Calculated properties

| Compound | System | Method | Remark | Result |
|---|---|---|---|---|
| the aqueous cleavage of the Sc-O bond of ScCl2(H2O)-OSc(OH)2(H2O) (a cluster model of Sc2O3) by F⁻ | 3 further explicit waters, etchant at 1 mol/L, a path on which the metal first binds the new group | ωB97M-V/SMD//B3LYP-D4 | this method missed its lab check; the change with temperature is unreliable; another path, with a much lower barrier, may be taken instead; the metal has fewer neighbors than in many solids, so may react far more easily than its film; the metal may hold too few waters; ωB97M-V's barriers on metals are below measured ones; forms with a further bridge, which can be much lower, were left out | activation free energy at 80 °C (largest rise from the reactants or any earlier minimum) 52.0 kJ/mol; log10 of the per-bond transition state theory rate in s⁻¹ at 80 °C in 1 M etchant 5.2 |
| silicon nitride wet-etch step in which aqueous F⁻ with NH<sub>4</sub>⁺ breaks the Si-N bond of the model cluster Si(NH<sub>2</sub>)(OH)<sub>2</sub>-NHSiH<sub>3</sub> | with 3 extra water molecules treated explicitly, 1 mol L⁻¹ preassembled etchant, via an associative pathway | ωB97M-V/SMD//B3LYP-D4 | this method missed its lab check; the change with temperature is unreliable; probably overstates the barrier, as another protonated group would leave first; ωB97M-V's Si-N barriers are far below those from measured etch rates | Gibbs free energy of activation ΔG‡ at 80 °C for the greatest climb from the reactants or any previously reached minimum (whether or not on the path) 62.1 kJ/mol; log10(k<sub>Eyring</sub>/s⁻¹) per bond at 80 °C with 1 mol/L pre-associated etchant 3.7 |